Relaxed structures from a DFT study of a Si vacancy near the interface of SiO2 on Si0.75Ge0.25(110) strained to Si

They can include metastable forms and reference structures, such as a clean host or a free molecule. Learned potentials proposed many of the starting structures, and made any amorphous part.

A periodic cell (Ge24H6O73Si127, charge +1, net moment 1 μB), relaxed in r2SCAN:
230
Lattice="10.8886 0 0 0 11.5491 0 -0.1192 0.8476 31.2664" pbc="T T T"
Si 1.504 4.099 0.548
Si 1.498 0.33 0.62
Si 7.942 2.17 0.629
Si 7.977 6.09 0.619
Si 2.865 6.04 0.677
Si 1.474 7.908 0.652
Si 2.736 9.891 0.706
Si 2.902 2.213 0.78
Si 6.696 4.147 0.832
Si 6.716 8.042 0.844
Si 8.073 9.944 0.806
Si 6.637 0.229 0.856
Si 0.016 0.314 2.513
Si 9.505 2.214 2.457
Si 0.027 4.133 2.468
Si 9.504 6.039 2.464
Ge 0.025 7.964 2.571
Si 9.548 9.937 2.62
Si 4.038 6.053 2.712
Si 4.002 9.916 2.696
Si 5.361 0.259 2.792
Si 4.057 2.193 2.794
Ge 5.419 4.132 2.811
Ge 5.406 8 2.801
Si 1.254 0.283 4.549
Si 8.178 2.206 4.471
Si 1.298 4.173 4.503
Si 8.218 6.055 4.501
Si 6.8 0.304 4.626
Si 2.682 6.059 4.607
Si 1.313 7.957 4.609
Ge 2.661 9.913 4.641
Ge 8.2 9.915 4.608
Ge 2.628 2.212 4.655
Si 6.871 4.142 4.663
Si 6.838 7.959 4.679
Si -0.016 0.256 6.522
Ge 9.488 2.185 6.487
Ge 0.005 4.161 6.519
Si 4.096 6.059 6.51
Si 9.52 6.103 6.476
Si 5.475 0.274 6.571
Ge 4.088 2.223 6.604
Si 5.484 4.157 6.559
Si -0.002 7.994 6.556
Si 5.451 7.984 6.583
Si 4.098 9.917 6.571
Si 9.53 9.903 6.589
Ge 8.146 6.076 8.435
Ge 1.36 0.283 8.492
Si 6.814 0.287 8.499
Si 8.15 2.207 8.477
Si 1.36 4.123 8.517
Si 6.795 4.119 8.492
Ge 2.741 6.065 8.487
Si 1.364 8.018 8.485
Si 6.771 8.024 8.538
Si 2.771 9.895 8.521
Si 8.165 9.915 8.509
Si 2.729 2.229 8.558
Si 9.508 2.215 10.409
Si 4.119 6.107 10.435
Ge 9.564 6.083 10.415
Si 0.033 8.041 10.43
Si 9.516 9.915 10.441
Si -0.023 0.286 10.462
Ge 5.469 0.294 10.48
Si 4.043 2.218 10.496
Si 0.009 4.104 10.451
Ge 5.45 4.137 10.466
Si 5.468 8.003 10.505
Si 4.081 9.894 10.492
Ge 2.696 6.082 12.349
Si 2.707 2.207 12.426
Si 8.219 2.255 12.38
Si 1.349 4.133 12.401
Si 6.807 4.128 12.423
Ge 8.179 6.064 12.418
Si 1.335 8.047 12.393
Si 2.733 9.925 12.424
Ge 8.18 9.89 12.438
Si 1.363 11.829 12.375
Si 6.851 0.337 12.451
Si 6.744 7.979 12.493
Si 4.083 2.181 14.337
Ge 9.664 2.35 14.316
Si 5.429 4.084 14.329
Si 0.018 7.996 14.344
Si 5.456 11.83 14.335
Ge 4.003 6.024 14.392
Si 9.579 6.086 14.355
Si 5.372 7.995 14.448
Si 4.054 9.94 14.388
Si 9.517 9.903 14.441
Ge 0.044 11.827 14.371
Si 0.241 4.304 14.472
Ge 8.232 2.198 16.247
Si 6.762 4.088 16.237
Ge 8.087 6.064 16.222
Si 2.845 2.272 16.322
Si 8.073 9.873 16.302
Si 6.79 11.825 16.253
Si 1.93 4.496 16.392
Si 6.647 7.988 16.426
Ge 1.316 8.093 16.353
Si 2.74 10.013 16.366
Si 1.363 11.961 16.35
Si 3.743 5.766 17.972
Si 9.71 2.402 18.116
Si 0.285 4.283 18.073
Si 9.554 5.996 18.056
Si 5.446 4.065 18.175
Si 10.724 8.008 18.237
Si 9.441 10.007 18.184
Si 5.502 11.728 18.212
Si 4.174 2.11 18.255
Si 5.081 7.825 18.29
Si -0.02 11.875 18.273
Si 3.973 9.957 18.386
O 8.689 2.886 19.314
H 3.253 2.131 19.432
O 8.673 5.604 19.399
O 2.989 5.843 19.426
O 6.41 4.242 19.503
O 6.519 11.679 19.498
O 0.878 4.333 19.631
O 8.608 10.053 19.604
O 0.863 11.654 19.64
O 3.097 10.282 19.749
O 5.805 7.482 19.755
Si 7.981 4.223 19.905
Si 1.858 5.327 20.465
Si 0.279 7.957 20.543
Si 7.438 10.766 20.462
Si 1.759 10.689 20.592
O 1.071 6.619 21.026
O 1.023 9.315 21.005
O 6.585 9.579 21.149
H 9.831 7.937 21.156
Si 5.984 8.076 21.265
O 8.194 4.132 21.474
O 8.053 11.785 21.547
O 2.518 4.554 21.698
O 4.539 8.187 21.996
O 1.986 11.479 21.962
O 6.906 7.143 22.243
O 3.078 2.124 22.598
O 4.954 3.978 22.583
Si 3.358 3.706 22.762
Si 8.697 4.579 22.926
Si 7.668 0.791 23.019
O 6.594 1.99 22.986
O 9.14 6.145 22.969
Si 2.081 0.992 23.177
O 9.942 3.685 23.402
Si 8.035 7.244 23.436
O 0.687 1.674 23.635
Si 6.078 3.388 23.606
Si 4.384 8.317 23.608
O 8.339 8.842 23.579
O 9.007 1.239 23.777
O 7.366 4.342 23.837
O 6.949 11.136 23.79
O 3.158 9.275 23.988
Si 10.183 2.27 24.165
O 4.071 6.844 24.221
O 5.773 8.886 24.227
O 2.936 4.066 24.291
Si 7.179 9.673 24.393
O 2.682 11.785 24.479
H 0.322 9.257 24.924
O 0.759 10.108 24.85
O 5.333 3.24 25.046
O 7.807 6.843 25.015
Si 2.361 10.276 24.987
Si 3.9 3.792 25.577
O 10.1 2.54 25.767
Si 3.593 6.681 25.766
O 1.988 6.92 25.872
O 7.577 9.869 25.947
O 10.275 7.176 26.112
O 9.07 4.894 26.319
O 4.022 5.225 26.33
Si 8.795 6.488 26.258
O 3.256 2.681 26.536
O 2.848 10.023 26.516
H 6.717 12.228 26.462
O 4.35 7.84 26.587
Si 9.45 3.447 26.941
Si 0.781 7.037 26.937
Si 6.777 10.86 26.975
O 5.301 10.273 27.164
Si 4.061 9.274 27.282
O 8.112 2.813 27.611
O 8.117 7.048 27.611
O 1.363 1.319 27.804
O 0.818 5.781 27.926
O 1.011 8.32 27.881
Si 2.637 2.293 27.963
O 10.462 3.58 28.203
O 7.479 10.845 28.432
O 9.857 12.03 28.554
O 2.158 3.649 28.72
O 9.688 9.424 28.721
Si 0.764 4.464 28.834
O 3.855 8.901 28.849
O 3.724 1.502 28.871
O 7.385 4.966 28.93
Si 7.45 3.367 28.984
Si 7.426 6.566 28.982
Si 0.529 12.132 28.97
O 5.925 2.856 29.078
O 5.921 7.162 29.083
Si 0.365 9.189 29.062
O 1.111 10.626 29.142
Si 8.93 10.807 29.092
Si 4.765 8.002 29.85
Si 4.8 2.083 29.926
O 8.308 2.918 30.301
O 8.322 7.003 30.279
O 0.65 1.34 30.403
O 0.526 4.849 30.392
O 0.495 8.514 30.525
O 3.784 6.988 30.653
O 8.853 10.91 30.699
O 5.519 0.924 30.796
H 3.568 10.759 30.839
O 4.007 3.076 30.931
O 5.509 9.01 30.873
H 5.591 5.041 30.992

A periodic cell (Ge24H6O73Si127, charge +1, net moment 1 μB), relaxed in r2SCAN:
230
Lattice="10.8886 0 0 0 11.5491 0 -0.1192 0.8476 31.2664" pbc="T T T"
Si 1.497 4.076 0.539
Si 1.488 0.307 0.62
Si 7.929 2.138 0.616
Si 7.957 6.062 0.626
Si 1.456 7.884 0.649
Si 2.852 6.016 0.681
Si 2.72 9.862 0.707
Si 6.614 0.198 0.828
Si 2.896 2.185 0.77
Si 6.678 4.114 0.827
Si 6.698 8.018 0.845
Si 8.064 9.918 0.8
Si 9.485 2.17 2.449
Si -0.001 0.268 2.51
Si 0.011 4.087 2.45
Si 9.485 5.996 2.464
Ge 0.007 7.92 2.572
Si 9.525 9.896 2.626
Si 4.024 6.019 2.715
Si 3.981 9.877 2.698
Si 5.347 0.214 2.776
Si 4.043 2.154 2.786
Ge 5.407 4.09 2.807
Ge 5.393 7.963 2.807
Si 1.232 0.231 4.546
Si 8.159 2.147 4.462
Si 1.28 4.121 4.481
Si 8.201 6.001 4.5
Si 6.778 0.248 4.618
Ge 2.614 2.153 4.648
Si 2.667 6.003 4.61
Si 1.291 7.905 4.614
Ge 2.644 9.855 4.646
Ge 8.185 9.858 4.619
Si 6.851 4.09 4.662
Si 6.817 7.907 4.689
Si 10.856 0.185 6.524
Ge 9.466 2.12 6.477
Ge -0.013 4.092 6.492
Si 4.072 5.995 6.52
Si 9.5 6.041 6.474
Si 5.456 0.198 6.566
Ge 4.066 2.152 6.6
Si 5.464 4.087 6.559
Si -0.016 7.924 6.572
Si 5.431 7.916 6.596
Si 4.072 9.849 6.579
Si 9.511 9.836 6.603
Ge 8.13 6 8.434
Si 8.126 2.116 8.464
Si 1.337 4.044 8.479
Si 6.78 4.044 8.485
Ge 2.722 5.984 8.502
Si 1.339 7.939 8.514
Si 2.747 9.811 8.532
Si 8.152 9.825 8.533
Ge 1.329 11.749 8.503
Si 6.791 11.747 8.496
Si 2.707 2.144 8.555
Si 6.745 7.946 8.556
Si 9.478 2.111 10.391
Si -0.031 4.005 10.386
Ge 9.54 6.004 10.418
Si 4.039 2.125 10.481
Ge 5.44 4.05 10.456
Si 4.095 6.014 10.456
Si 0.031 7.943 10.485
Si 5.441 7.91 10.53
Si 4.047 9.801 10.505
Si 9.483 9.797 10.483
Ge 5.449 11.73 10.48
Si 10.834 11.726 10.479
Si 8.159 2.127 12.339
Si 1.313 4.026 12.296
Si 2.694 2.113 12.399
Si 6.802 4.04 12.408
Ge 2.675 5.964 12.367
Ge 8.164 5.995 12.429
Si 1.351 11.74 12.381
Si 6.837 11.74 12.442
Si 1.335 7.942 12.468
Ge 8.172 9.736 12.514
Si 2.72 9.83 12.458
Si 6.651 7.851 12.563
Si 4.104 2.051 14.289
Ge 9.571 2.2 14.258
Si 5.418 3.977 14.292
Si 0.096 4.126 14.288
Si 9.606 6.039 14.339
Si 5.46 11.708 14.333
Si 4.029 9.837 14.441
Ge 0.039 11.738 14.383
Ge 3.773 5.718 14.539
Si 5.222 7.805 14.548
Si 0.182 7.861 14.539
Si 9.601 9.754 14.481
Si 1.815 4.324 15.939
Si 2.842 2.207 16.242
Ge 8.215 2.212 16.246
Si 6.743 4.114 16.197
Ge 8.105 6.062 16.197
Si 8.096 9.882 16.285
Si 6.799 11.827 16.255
Si 6.675 8.002 16.414
Si 2.758 9.986 16.441
Si 1.374 11.905 16.361
Ge 1.66 7.836 16.646
Si 0.382 4.395 17.88
Si 9.613 6.081 18.006
Si 9.766 2.492 18.069
Si 5.366 4.3 18.091
Si 3.761 6.302 18.052
Si 4.162 2.29 18.207
Si 9.442 10.046 18.18
Si 5.531 11.917 18.235
Si 10.759 8.084 18.266
Si -0.021 11.916 18.277
Si 5.267 8.079 18.368
Si 4.052 10.138 18.423
O 8.731 3.03 19.24
H 3.225 2.246 19.369
O 1.119 4.445 19.37
O 6.421 4.422 19.372
O 8.754 5.702 19.367
O 3.075 6.161 19.536
O 6.553 11.844 19.523
O 8.576 10.124 19.584
O 0.842 11.638 19.651
Si 7.984 4.351 19.828
O 5.994 7.662 19.802
O 3.151 10.397 19.785
Si 1.912 5.426 20.398
Si 7.465 10.897 20.467
Si 0.259 7.98 20.567
Si 1.776 10.707 20.602
O 0.964 6.575 21.019
O 1.124 9.284 20.997
O 6.611 9.754 21.23
H 9.849 8.054 21.254
Si 6.058 8.233 21.317
O 8.139 4.253 21.411
O 8.128 11.89 21.549
O 2.532 4.565 21.598
O 4.589 8.3 22.007
O 1.943 11.497 21.984
O 6.946 7.265 22.284
O 4.95 4.004 22.528
O 3.075 2.148 22.56
Si 3.352 3.734 22.694
Si 8.667 4.644 22.874
Si 7.697 0.851 23.025
O 6.618 2.044 22.973
O 9.147 6.197 22.984
Si 2.071 1.035 23.169
O 9.896 3.715 23.332
Si 8.071 7.315 23.472
O 0.691 1.75 23.615
Si 6.069 3.437 23.568
Si 4.414 8.395 23.617
O 8.386 8.91 23.646
O 9.015 1.279 23.826
O 7.342 4.411 23.796
O 6.972 11.194 23.785
O 3.181 9.343 24.004
Si 10.184 2.337 24.143
O 2.924 4.112 24.221
O 4.085 6.912 24.2
O 5.796 8.955 24.265
Si 7.204 9.746 24.419
O 2.67 11.848 24.487
H 0.344 9.291 24.894
O 0.769 10.15 24.868
O 5.311 3.284 25.002
O 7.806 6.891 25.035
Si 2.37 10.334 24.998
Si 3.87 3.829 25.519
O 10.134 2.628 25.743
Si 3.581 6.722 25.733
O 1.975 6.964 25.832
O 7.586 9.959 25.976
O 10.267 7.204 26.125
O 9.047 4.93 26.334
O 3.991 5.256 26.283
Si 8.787 6.523 26.274
H 6.643 0.728 26.523
O 3.22 2.718 26.481
O 2.861 10.077 26.529
O 4.328 7.865 26.585
Si 9.455 3.486 26.932
Si 0.787 7.061 26.921
Si 6.758 10.905 27.017
O 5.309 10.265 27.225
Si 4.049 9.291 27.297
O 8.127 2.821 27.6
O 8.107 7.076 27.631
O 1.363 1.329 27.79
Si 2.637 2.309 27.919
O 0.851 5.796 27.901
O 1.021 8.337 27.873
O 10.465 3.611 28.197
O 7.478 10.889 28.466
O 9.862 12.043 28.564
O 2.168 3.655 28.7
O 9.69 9.438 28.715
O 3.74 1.515 28.807
Si 0.782 4.482 28.812
O 7.391 4.965 28.93
O 3.829 8.888 28.859
Si 7.46 3.364 28.974
Si 7.413 6.565 28.987
Si 0.539 12.14 28.962
O 5.936 2.853 29.075
O 5.901 7.144 29.088
Si 0.367 9.197 29.054
O 1.116 10.633 29.142
Si 8.937 10.82 29.101
Si 4.743 7.985 29.85
Si 4.796 2.071 29.894
O 8.312 2.907 30.294
O 8.303 6.998 30.29
O 0.663 1.343 30.398
O 0.541 4.86 30.372
O 0.49 8.507 30.513
O 3.767 6.967 30.655
O 8.871 10.898 30.714
O 5.503 0.9 30.764
H 3.557 10.733 30.843
O 3.99 3.043 30.91
O 5.489 8.986 30.88
H 5.574 5.008 30.986

A periodic cell (Ge24H6O73Si127, charge +2), relaxed in r2SCAN:
230
Lattice="10.8886 0 0 0 11.5491 0 -0.1192 0.8476 31.2664" pbc="T T T"
Si 1.493 4.082 0.534
Si 1.486 0.315 0.613
Si 7.928 2.143 0.614
Si 7.956 6.069 0.623
Si 1.452 7.89 0.644
Si 2.852 6.019 0.68
Si 2.719 9.867 0.702
Si 6.609 0.207 0.83
Si 2.897 2.191 0.767
Si 6.675 4.123 0.824
Si 6.694 8.029 0.842
Si 8.063 9.927 0.797
Si 9.482 2.18 2.448
Si 0.012 4.092 2.449
Si 0 0.273 2.507
Si 9.482 6.005 2.464
Ge 0.007 7.925 2.571
Si 9.522 9.905 2.625
Si 4.022 6.029 2.716
Si 3.974 9.887 2.696
Si 5.344 0.219 2.779
Si 4.038 2.165 2.787
Ge 5.409 4.094 2.807
Ge 5.394 7.968 2.808
Si 1.229 0.24 4.544
Si 8.159 2.152 4.46
Si 1.277 4.131 4.479
Si 8.201 6.006 4.5
Si 6.775 0.258 4.618
Si 2.669 6.007 4.613
Si 1.287 7.914 4.613
Ge 2.646 9.857 4.649
Ge 8.186 9.862 4.619
Ge 2.614 2.157 4.651
Si 6.848 4.101 4.666
Si 6.813 7.917 4.691
Si 10.858 0.187 6.526
Ge 9.465 2.13 6.476
Ge -0.011 4.095 6.494
Si 4.07 6.005 6.525
Si 9.498 6.051 6.473
Si 5.457 0.203 6.569
Ge 4.065 2.161 6.602
Si 5.463 4.092 6.563
Si -0.014 7.927 6.575
Si 5.432 7.921 6.601
Si 9.508 9.845 6.604
Si 4.071 9.859 6.582
Ge 8.135 6.003 8.437
Si 8.131 2.12 8.469
Si 1.337 4.054 8.482
Si 6.779 4.053 8.489
Ge 2.726 5.988 8.511
Si 1.338 7.949 8.518
Si 2.749 9.815 8.537
Si 8.155 9.829 8.538
Ge 1.327 11.759 8.506
Si 6.791 11.756 8.498
Si 2.709 2.148 8.558
Si 6.745 7.955 8.56
Si 9.481 2.12 10.397
Si -0.025 4.009 10.394
Ge 9.541 6.012 10.422
Si 4.038 2.132 10.486
Ge 5.443 4.051 10.464
Si 4.098 6.022 10.462
Si 0.034 7.948 10.49
Si 5.444 7.915 10.536
Si 4.047 9.811 10.51
Si 9.482 9.806 10.488
Ge 5.452 11.736 10.484
Si 10.837 11.729 10.485
Si 8.166 2.133 12.347
Si 1.321 4.031 12.303
Si 2.699 2.113 12.408
Si 6.804 4.05 12.416
Ge 2.683 5.966 12.382
Ge 8.167 6 12.431
Si 1.352 11.746 12.387
Si 6.836 11.753 12.447
Si 1.337 7.948 12.471
Ge 8.171 9.745 12.518
Si 2.724 9.831 12.466
Si 6.653 7.86 12.569
Si 4.105 2.056 14.299
Ge 9.577 2.212 14.267
Si 5.427 3.974 14.303
Si 0.107 4.135 14.299
Si 9.608 6.047 14.342
Si 5.465 11.71 14.342
Si 4.032 9.843 14.448
Ge 0.043 11.741 14.392
Ge 3.79 5.727 14.548
Si 0.179 7.87 14.539
Si 9.596 9.765 14.483
Si 5.232 7.809 14.554
Si 1.824 4.329 15.96
Si 6.75 4.113 16.207
Ge 8.111 6.06 16.202
Si 2.849 2.205 16.256
Ge 8.222 2.208 16.255
Si 8.101 9.882 16.295
Si 6.8 11.827 16.263
Si 6.679 8.004 16.423
Si 2.761 9.987 16.446
Si 1.375 11.908 16.368
Ge 1.643 7.849 16.636
Si 0.382 4.391 17.896
Si 9.614 6.083 18.016
Si 9.769 2.487 18.079
Si 5.381 4.285 18.108
Si 3.78 6.28 18.061
Si 4.165 2.282 18.222
Si 9.446 10.046 18.193
Si 5.537 11.91 18.244
Si 10.762 8.083 18.275
Si -0.015 11.913 18.289
Si 5.269 8.08 18.376
Si 4.048 10.135 18.432
O 8.736 3.027 19.246
H 3.224 2.242 19.381
O 1.11 4.439 19.386
O 6.43 4.412 19.386
O 8.753 5.7 19.369
O 3.066 6.147 19.524
O 6.563 11.84 19.523
O 8.579 10.12 19.592
O 0.85 11.64 19.657
Si 7.993 4.346 19.844
O 5.991 7.659 19.806
O 3.152 10.395 19.792
Si 1.912 5.42 20.41
Si 7.469 10.895 20.478
Si 0.264 7.98 20.581
Si 1.78 10.709 20.616
O 0.971 6.576 21.025
O 1.126 9.286 21.003
O 6.608 9.752 21.229
H 9.848 8.052 21.255
Si 6.056 8.231 21.326
O 8.159 4.25 21.421
O 2.544 4.565 21.602
O 8.132 11.891 21.553
O 4.586 8.297 22.01
O 1.95 11.501 21.993
O 6.95 7.265 22.285
O 4.96 4.008 22.533
O 3.086 2.15 22.561
Si 3.364 3.735 22.702
Si 8.679 4.649 22.889
Si 7.705 0.856 23.031
O 6.627 2.049 22.977
O 9.153 6.205 22.989
Si 2.082 1.041 23.178
O 9.91 3.724 23.347
Si 8.072 7.318 23.477
O 0.703 1.758 23.622
Si 6.078 3.442 23.576
Si 4.412 8.397 23.622
O 8.386 8.913 23.65
O 9.028 1.284 23.823
O 7.351 4.416 23.803
O 6.979 11.198 23.789
O 3.178 9.345 24.006
Si 10.194 2.341 24.15
O 2.932 4.113 24.226
O 4.087 6.914 24.205
O 5.796 8.961 24.262
Si 7.204 9.75 24.424
O 2.682 11.852 24.494
H 0.341 9.306 24.882
O 0.77 10.164 24.867
O 5.32 3.29 25.009
O 7.805 6.893 25.039
Si 2.371 10.339 25
Si 3.878 3.834 25.525
Si 3.584 6.726 25.738
O 10.137 2.626 25.751
O 1.978 6.969 25.837
O 7.579 9.961 25.982
O 10.268 7.204 26.126
O 9.046 4.932 26.337
O 3.994 5.261 26.29
Si 8.788 6.525 26.275
H 6.632 0.733 26.52
O 3.227 2.723 26.487
O 2.858 10.08 26.532
O 4.332 7.869 26.589
Si 9.456 3.488 26.934
Si 0.788 7.065 26.92
Si 6.751 10.912 27.019
O 5.305 10.269 27.241
Si 4.046 9.294 27.299
O 8.127 2.826 27.604
O 8.109 7.079 27.633
O 1.366 1.331 27.79
Si 2.639 2.314 27.92
O 0.854 5.803 27.905
O 1.015 8.342 27.875
O 10.463 3.614 28.202
O 7.474 10.904 28.469
O 9.863 12.051 28.562
O 2.167 3.657 28.707
O 9.683 9.445 28.725
O 3.738 1.52 28.815
Si 0.782 4.487 28.81
O 7.395 4.971 28.946
O 3.82 8.888 28.862
Si 7.462 3.37 28.975
Si 7.414 6.572 28.987
Si 0.539 12.145 28.958
O 5.939 2.86 29.084
O 5.901 7.147 29.093
Si 0.362 9.203 29.053
Si 8.934 10.831 29.098
O 1.112 10.638 29.151
Si 4.741 7.989 29.846
Si 4.796 2.076 29.895
O 8.313 2.912 30.298
O 8.301 7.013 30.294
O 0.661 1.349 30.397
O 0.539 4.864 30.373
O 0.488 8.509 30.514
O 3.769 6.971 30.662
O 8.868 10.918 30.715
O 5.498 0.905 30.77
H 3.561 10.744 30.844
O 3.995 3.05 30.917
O 5.484 8.992 30.881
H 5.566 5.011 30.988

A periodic cell (Ge24H6O73Si127, charge +1, net moment 1 μB), relaxed in r2SCAN:
230
Lattice="10.8886 0 0 0 11.5491 0 -0.1192 0.8476 31.2664" pbc="T T T"
Si 1.506 0.315 0.617
Si 1.523 4.074 0.566
Si 1.469 7.892 0.647
Si 7.932 2.152 0.665
Si 2.864 6.025 0.684
Si 7.966 6.074 0.657
Si 2.731 9.872 0.706
Si 2.909 2.186 0.799
Si 6.721 8.038 0.838
Si 8.086 9.94 0.799
Si 6.628 0.206 0.857
Si 6.683 4.128 0.852
Si 0.003 0.289 2.498
Si 9.496 2.189 2.472
Si 0.019 4.106 2.464
Si 9.499 6.012 2.478
Ge 0.017 7.939 2.569
Si 9.54 9.912 2.622
Si 4.026 6.042 2.721
Si 3.986 9.894 2.698
Si 5.349 0.23 2.791
Si 4.059 2.168 2.806
Ge 5.4 4.117 2.821
Ge 5.396 7.989 2.785
Si 1.235 0.257 4.535
Si 8.154 2.179 4.47
Si 1.285 4.144 4.496
Si 8.199 6.028 4.499
Si 6.786 0.271 4.623
Si 2.661 6.034 4.61
Si 1.292 7.93 4.614
Ge 2.636 9.886 4.633
Ge 8.184 9.887 4.602
Ge 2.611 2.183 4.651
Si 6.853 4.117 4.667
Si 6.822 7.931 4.66
Si 10.844 0.229 6.502
Ge 9.46 2.153 6.476
Ge -0.023 4.13 6.502
Si 4.072 6.026 6.512
Si 9.495 6.067 6.466
Si 5.424 7.954 6.55
Si 5.45 0.238 6.561
Ge 4.072 2.189 6.597
Si 5.46 4.128 6.561
Si 10.854 7.96 6.556
Si 4.072 9.882 6.555
Si 9.508 9.872 6.579
Ge 8.117 6.041 8.417
Si 6.779 0.246 8.492
Ge 1.337 0.252 8.462
Si 2.701 2.198 8.54
Si 8.113 2.171 8.455
Si 1.329 4.08 8.491
Si 6.766 4.085 8.496
Ge 2.703 6.027 8.484
Si 1.323 7.974 8.487
Si 6.743 7.986 8.491
Si 2.72 9.851 8.487
Si 8.137 9.881 8.493
Si 9.469 2.169 10.376
Si -0.018 4.059 10.424
Ge 9.549 6.035 10.38
Si 4.065 6.058 10.443
Si 5.414 7.962 10.429
Si 4.015 9.835 10.448
Si 9.507 9.886 10.406
Ge 5.384 11.779 10.444
Si 10.844 11.808 10.427
Si 4.006 2.18 10.481
Ge 5.407 4.102 10.467
Si 0.006 8.001 10.45
Si 8.076 2.138 12.276
Si 6.773 7.952 12.336
Si 1.341 11.802 12.344
Si 2.673 2.183 12.414
Si 1.299 4.081 12.383
Si 6.761 4.078 12.428
Ge 2.657 6.041 12.388
Ge 8.143 6.011 12.357
Si 1.294 7.996 12.436
Si 2.686 9.882 12.394
Ge 8.175 9.877 12.391
Si 6.734 11.789 12.411
Ge 9.442 2.156 14.19
Si 5.423 8.007 14.242
Si 4.021 2.214 14.35
Si 10.827 4.071 14.302
Si 9.516 6.035 14.292
Si 4.059 9.893 14.324
Si 5.375 11.853 14.347
Si 5.404 4.105 14.371
Ge 4.05 6.067 14.382
Si 0.004 7.905 14.424
Si 9.539 9.835 14.369
Ge 0.051 11.766 14.352
Ge 8.172 2.236 16.248
Ge 8.09 6.122 16.19
Si 6.721 8.114 16.19
Si 8.095 10.006 16.21
Si 2.792 2.123 16.349
Si 6.753 4.17 16.283
Si 2.786 9.653 16.318
Si 1.501 11.672 16.3
Si 6.721 11.88 16.274
Si 0.901 3.538 16.382
Ge 1.315 7.713 16.499
Si 0.921 5.468 17.612
Si 10.075 2.429 17.704
Si 4.972 8.159 17.747
Si 9.594 6.263 17.996
Si 9.406 10.171 18.116
Si 0.092 11.866 18.153
Si 4.162 2.361 18.314
Si 10.662 8.267 18.271
Si 5.42 11.914 18.252
Si 5.772 4.139 18.423
Si 3.924 10.12 18.377
O 9.632 3.202 19.083
O 1.582 5.108 19.082
Si 4.982 6.302 19.177
O 8.848 5.688 19.347
O 7.025 3.735 19.439
H 3.258 2.32 19.501
O 8.511 10.272 19.476
O 6.279 11.675 19.629
O 0.881 11.761 19.598
O 3.018 10.249 19.736
Si 8.55 4.163 19.807
O 3.652 6.255 20.083
O 6.098 7.123 20.068
Si 2.2 5.68 20.475
Si 7.369 10.807 20.456
Si 0.26 8.071 20.559
Si 1.711 10.777 20.585
O 1.238 6.847 21.021
O 0.878 9.483 21.048
O 6.73 9.487 21.138
H 9.846 7.906 21.221
O 8.796 4.071 21.377
Si 6.115 8.022 21.427
O 8.014 11.825 21.52
O 2.407 4.554 21.61
O 2.015 11.558 21.941
O 4.638 8.261 22.049
O 4.913 4.031 22.441
O 6.936 7.143 22.503
O 3.053 2.189 22.608
Si 3.316 3.774 22.697
O 6.532 2.002 22.909
Si 8.873 4.616 22.887
Si 7.655 0.847 22.99
O 9.243 6.2 23.012
Si 2.086 1.033 23.188
Si 6.073 3.453 23.446
O 7.394 4.381 23.527
O 10.035 3.792 23.624
Si 8.134 7.243 23.59
O 8.983 1.379 23.705
O 0.68 1.673 23.665
Si 4.442 8.384 23.657
O 8.41 8.847 23.745
O 7.028 11.171 23.804
O 3.188 9.318 24.002
Si 10.2 2.297 24.225
O 2.964 4.169 24.236
O 4.122 6.898 24.234
O 5.805 8.976 24.312
Si 7.231 9.73 24.47
O 2.713 11.821 24.475
O 5.382 3.37 24.919
O 0.795 10.153 24.88
H 0.354 9.306 24.977
Si 2.398 10.317 25.008
O 7.856 6.762 25.115
Si 3.943 3.851 25.508
O 10.098 2.438 25.839
Si 3.637 6.715 25.774
O 2.032 6.941 25.888
O 7.598 9.971 26.022
O 10.318 7.126 26.129
O 4.064 5.252 26.316
Si 8.858 6.425 26.345
O 9.113 4.832 26.39
H 6.618 0.737 26.504
O 3.329 2.704 26.455
O 2.899 10.06 26.531
O 4.392 7.873 26.595
Si 9.487 3.381 27.005
Si 0.824 7.026 26.954
Si 6.766 10.936 27.047
Si 4.083 9.286 27.322
O 5.332 10.275 27.29
O 8.144 2.77 27.678
O 8.195 7.027 27.682
O 1.437 1.317 27.754
Si 2.711 2.3 27.89
O 0.861 5.768 27.937
O 1.014 8.325 27.881
O 10.528 3.533 28.235
O 7.512 10.977 28.478
O 9.921 12.071 28.553
O 2.234 3.652 28.655
O 9.699 9.476 28.713
O 3.793 1.504 28.799
Si 0.832 4.439 28.831
O 3.836 8.853 28.867
Si 0.603 12.149 28.938
Si 7.478 3.353 29.034
O 7.424 4.951 28.962
Si 7.453 6.549 29.028
O 5.95 2.867 29.12
O 5.941 7.138 29.092
Si 0.373 9.209 29.055
O 1.151 10.631 29.116
Si 8.973 10.872 29.107
Si 4.81 2.068 29.921
Si 4.775 7.971 29.86
O 8.334 2.904 30.348
O 8.335 6.99 30.326
O 0.74 1.36 30.366
O 0.592 4.813 30.385
O 0.489 8.529 30.516
O 3.807 6.957 30.676
O 8.905 10.949 30.718
O 5.515 0.902 30.792
H 3.566 10.739 30.84
O 3.982 3.038 30.916
O 5.523 8.999 30.859
H 5.588 5.015 31.003
